DFT results

Crystal	Space group	System	Functional	Calculated band gap [eV]	measured
LuNbO4	F-43m	-	DFT-HSE06	6.10	-
BiSeBr	P6_3mc	(0001)-plane biaxial strain: +2.25%, cell clamped out of plane	r2SCAN+D3(BJ)	1.55	unstrained BiSeBr (Pnma): optical gap = 1.54 eV (light polarised E perpendicular to c)
GeSi4	I-4m2	-	DFT-HSE06	1.06	Si0.8Ge0.2 (alloy, amorphous): optical gap = 1.62 eV (film, hydrogenated (a-Si1-xGex:H), glow discharge)
CsKPdGe2	P-6m2	ε_biax = +1% in the (10-10) plane	DFT-HSE06	0.87	-